DFT results

## GaAl2Sb2As (space group P3m1, No. 156), biaxially strained by +2% in the (10-10) plane
PET-OMAD-S (machine-learned potential) results
minimum optical phonon frequency ω_min at the Γ point (imaginary modes negative): 44.40 1/cm

## Fe9CoPtPd (space group Pm, No. 6)
MS2 results
mean density of states in a window of roughly ±0.4 eV centred on E_F: 0.624 states/eV per atom
DOS spin polarization near E_F: -45.98 %
highest spin moment of any atom: 2.886 μ_B

## Ti3NiSi8 (space group Pm-3m, No. 221)
MACE-MPA-0 (machine-learned potential) results
volume: 16.4 Å3/atom

## MgZnAsI (space group P3m1)
DFT (LDA) results
remark: without LO-TO splitting
top zone-centre optical mode: 357 1/cm

## ordered Hf0.5Zr0.5Cl4 (space group P2, No. 3), biaxially strained by -1% in the (100) plane
PBE+D3(BJ) results
lattice parameter along the a axis: 6.200 Å
b: 7.298 Å
lattice parameter c: 6.243 Å
density: 3.419 g/cm3
⟨d_NN⟩: 2.388 Å
minimum first-shell distance around Cl: 2.319 Å

## Sb2STe2, sheet, +1.5% biaxial strain in its plane
PET-OMat-S+D3(BJ) (machine-learned potential) results
ΔE vs. the undeformed cell: 2.896 meV per atom
mean in-plane stress (σ_xx + σ_yy)/2 (negative in compression): 1.013 N/m

## BaCrSb2 (space group I4/mmm, No. 139), under uniaxial strain of +0.8% in the [001] direction
DFT (PBEsol) results
mean density of states in a window of roughly ±0.2 eV centred on E_F: 0.726 states/eV per atom
highest spin moment of any atom: 3.094 μ_B
ΔE vs. the undeformed cell: 0.170 meV per atom
uniaxial stress (+ tensile, − compressive): 0.330 GPa

## ordered MgS0.75Te0.25 (space group P3m1, No. 156)
DFT (r2SCAN) results
minimum optical phonon frequency ω_min at the Γ point (imaginary modes negative): 42.17 1/cm